DFT results

We ran PET-OMat-S (machine-learned potential) on Co2HfSi2 (space group I4/mmm) (+3% uniaxial strain along [110], other dimensions held) and found that its strain energy is 11.72 meV atom⁻¹ and its applied uniaxial stress (σ > 0 for tension) is 8.918 GPa.